First-principles data

At the r²SCAN level, VPd6Sb [No. 123] shows a mean atomic volume of 15.4 Å³/atom.
At the r²SCAN level, La2NiSnN [No. 11] shows a La 5d PDOS at EF (states/eV/La atom) of 0.21, a La 4f PDOS at EF (states/eV/La atom) of 0.048, a Ni 3d PDOS at EF (states/eV/Ni atom) of 0.53, a Sn 5s PDOS at EF (states/eV/Sn atom) of 0.016, a Sn 5p PDOS at EF (states/eV/Sn atom) of 0.47 and a N 2p PDOS at EF (states/eV/N atom) of 0.091.
At the r²SCAN+rVV10 level, C12H4B2Br2Cl4 [No. 15] shows an electron effective mass along [010] of 2.8 m₀ and an electron effective mass along [001] of 10 m₀.
At the r²SCAN+rVV10 level, CsRbSiTe3 [No. 12] shows a hole effective mass along the b axis of 1.1 m₀, an effective mass of holes along c* of 1.4 m₀ and a hole effective mass along the a axis of 3.7 m₀.
At the r²SCAN level, RbK2CuF6 [P21/c] shows a shortest Cu–F bond length of 1.89 Å, a shortest K–F bond length of 2.62 Å and a shortest Rb–F bond length of 2.66 Å.
At the r²SCAN level, CoPt4Cu5 [P-1] shows a ρλ product along the least favorable axis of 12.9 ×10⁻¹⁶ Ω m² and a spin polarization P of the electric current of 49 %.
At the r²SCAN level, ZrAgAuZn [No. 216] shows a reflectance at 450 nm of 51 %, a reflectance at 550 nm of 47 %, a reflectance at 633 nm of 48 % and a reflectance at 650 nm of 50 %.
At the r²SCAN level, LaPuCd2As2O2 [P4mm] shows a me* of 35.00 m₀.
At the r²SCAN+rVV10 level, C10H5FO3 [No. 2] shows an electric field gradient Vzz at F of 27.1 ×10²¹ V/m² and an EFG asymmetry (F) of 0.20.
At the r²SCAN level, Ni7Pt3 [No. 25] shows a formation energy per atom of -0.03 eV atom⁻¹. Experimentally, Pt0.3Ni0.7 (alloy, Fm-3m) has a formation enthalpy of -0.08096 eV/atom (298 K, solid solution, from solid Pt and Ni).
According to r²SCAN, Ba4AlNbO8 [No. 65] has an absolute value of the nuclear quadrupole coupling constant of niobium of 7.99 MHz and a maximum niobium nuclear quadrupole resonance (NQR) frequency of 1.33 MHz.
At the r²SCAN+U+rVV10 level, CsCdFe2Cl8 [No. 2] shows an effective mass of holes at 2° to the bc-plane normal of 11 m₀ and an effective hole mass mh parallel to [011] of 26 m₀.